Simulation summary

Sr6ScAlB6O18 (space group R-3) was studied in r2SCAN, harmonic, where its min. optical phonon freq. at Γ (DFT-r2SCAN, neg. if imag.) equals 105 1/cm, its r2SCAN maximum zone-center phonon frequency without the nonanalytic correction equals 1338 1/cm, its ω_min at cell-doubling q-points (r2SCAN, negative if imaginary) equals 71 1/cm, its frequency of the leading phonon instability in r²SCAN (negative, 0 if no mode is unstable) equals 0 1/cm, its highest r2SCAN phonon frequency equals 1376 1/cm and its centre of gravity of the r²SCAN vibrational density of states equals 489 1/cm. Within DFT-r2SCAN, the (101) surface of YPt2Zn9 (space group I41/amd) is found to have a surface energy of 1.26 J m⁻². Within DFT-r2SCAN, Pb4Rb2O7 (space group P-1) is found to have an enthalpy of formation of -1.27 eV per atom. Within DFT-r2SCAN, Ir3Co (space group P63/mmc) is found to have a magnetic moment of 0.85 Bohr magnetons per atom. Within DFT-r2SCAN, Sn2Mn3Ge (space group P6/mmm) is found to have an enthalpy of formation of -0.02 eV per atom. Within DFT-r2SCAN, MnPt2Si (space group Pnma) is found to have an incompressibility of 174 GPa. Within HSE06+D3, Ga3AlN20O56 (space group I-4) (no spin) is found to have a volume per atom of 13.1 A^3/atom. Within DFT-r2SCAN, the (10-11) facet of NiSi26C27 (space group F-43m) is found to have a surface energy of 3.12 J m⁻². RhMn2Ge3 (space group Cmmm) was studied in DFT-r2SCAN, where its volume per atom equals 16.0 A^3/atom. The (11-20) facet of Mo3RbTe3 (space group P63/m) was studied in r2SCAN+rVV10, where its surface energy equals 0.34 J m⁻². Nd(HCO2)3 (space group R3m) was studied in r2SCAN+rVV10, where its calculated density equals 3.56 g/cm^3 and its formation energy ΔEcp relative to the most competing phases equals 110 meV atom⁻¹. SrSb2 (space group P21/m) was studied in r2SCAN+rVV10, where its calculated density equals 5.75 g/cm^3, its formation energy ΔEcp relative to the most competing phases equals -9 meV atom⁻¹, its E_coh equals 3.31 eV per atom and its DOS at EF equals 0.04 per eV per atom.